First-principles data

formula  symmetry  system  functional  remark  result
C8H9IN2O3  P-1, no. 2  -  rVV10  -  mean atomic volume 11.0 Å³ per atom
Y3InAlN5  R3m, no. 160  -  DFT-HSE06  -  computed energy gap 2.03 eV
2H-TaS2  P6_3/mmc, no. 194  -  HSE06+D3(BJ)  -  density of states within about 0.4 eV of the Fermi energy 0.516 states/eV per atom; total-energy difference E − E_Fmm2 -3.60 meV/atom
TaAs2SbO10  Fmm2  at 8 GPa  MACE-MPA-0 (machine-learned potential)  -  mean atomic volume 11.4 Å³ per atom
CaSn2S3  I4/mmm  -  TASK  -  orientationally averaged effective hole mass (harmonic average) 0.119 mₑ
AgCu2O4  Imma, no. 74  -  DFT-r2SCAN  doubtful: two programs disagree under PBEsol  unit-cell edge length a 5.985 angstrom
URe2  Cmcm, no. 63  (001) biaxial strain, ε = +1%  TASK  -  density of states within about 0.4 eV of the Fermi energy 1.393 states/eV per atom
MnFe2Pd2Ni7  Pmm2, no. 25  (001) biaxial strain, ε = +1.5%  DFT-PBEsol  -  unit-cell edge length a 3.636 angstrom; length of lattice vector b 3.649 angstrom; cell length c 10.52 angstrom; ρ_calc 9.406 g/cm3; average nearest-neighbor distance 2.491 angstrom; smallest first-neighbour distance of palladium 2.546 angstrom
MnIrCoGe  F-43m, no. 216  -  DFT-HSE06  -  E_f -0.47 eV/atom
Hf  Pm-3n, no. 223  -  SevenNet-l3i5 (machine-learned potential)  -  elastic modulus C11 132.9 GPa; elastic modulus C12 73.38 GPa; elastic modulus C44 -2.44 GPa
Y8Pd  P-62m  -0.8% biaxial strain in the (0001) plane  DFT-PBEsol  -  density of states within about 0.2 eV of the Fermi energy 1.244 states/eV per atom; E_strained − E_unstrained 0.893 meV/atom; ⟨σ∥⟩ (tension positive) -0.682 GPa
Ta4Nb5  P-3m1, no. 164  -  DFT-r2SCAN  without LO-TO splitting  maximum zone-center phonon frequency (no LO-TO splitting) 200 1/cm
Ti3Pt  Pm-3m, no. 221  -  DFT-r2SCAN  -  E_f -0.54 eV/atom
RbKCdTe  F-43m, no. 216  -  RS-DDH  -  computed energy gap 2.09 eV
Pb2SnZnTe4  Pm  -  DFT-PBEsol  -  E_f -0.21 eV/atom
Pt2Ni3Al5  C2/m, no. 12  under biaxial strain of +3% in the (001) plane, other dimensions fixed  DFT-r2SCAN  -  average nearest-neighbor distance 2.521 angstrom; smallest first-neighbour distance of nickel 2.479 angstrom; longest Ni bond length in the first coordination shell 3.069 angstrom